DFT results

We ran DD-PBE0 on HSE06 geometries on a defect pair of substitutional N on the O site and substitutional Si on the Hf site (N_O–Si_Hf) in o-hafnium oxide (Pca21) (charge 0, spin 1/2, on the O site with 3 Hf at a mean 2.10 Å, about C1 symmetry, nucleus: O with 1 Si at 1.73 Å and 2 Hf at 2.19 to 2.46 Å, 2.4 Å from the atom with the most spin) (remark: this charge is never the stable one; the electron may be partly the host's own) and found that its isotropic ¹⁷O hyperfine coupling a is -29.5 MHz, its axial ¹⁷O hyperfine coupling b (A∥ = a + 2b) is -12.7 MHz, its quadrupole coupling eQVzz/h of ¹⁷O is -4.04 MHz and its net spin on the atom (in its Voronoi cell) is 0.072 electrons.
When a defect pair of substitutional N on the O site and substitutional Zn on the Al site (N_O–Zn_Al) in corundum (alumina) (charge 0, spin 1, about C1 symmetry, nucleus: O with 4 Al at 1.85 to 2.03 Å, 2.7 Å from the atom with the most spin) is calculated with hybrid DFT (HSE06), the isotropic ¹⁷O hyperfine coupling a is -5.60 MHz, the axial ¹⁷O hyperfine coupling b (A∥ = a + 2b) is -3.79 MHz, the quadrupole coupling eQVzz/h of ¹⁷O is 2.21 MHz, the field-gradient asymmetry η is 0.65, the net spin on the atom (in its Voronoi cell) is 0.040 electrons and the net s spin on the atom (in its PAW sphere) is 0.002 electrons.
We ran DD-PBE0 on HSE06 geometries on S on O's site in monoclinic ZrO2 (P21/c) (charge -1, spin 1/2, on the O site with 3 Zr at a mean 2.09 Å, about C1 symmetry, nucleus: O with 4 Zr at 2.15 to 2.28 Å, 2.15 Å from the atom with the most spin) and found that its isotropic ¹⁷O hyperfine coupling a is 1.62 MHz, its axial ¹⁷O hyperfine coupling b (A∥ = a + 2b) is -5.81 MHz, its quadrupole coupling eQVzz/h of ¹⁷O is -0.36 MHz and its net spin on the atom (in its Voronoi cell) is 0.066 electrons.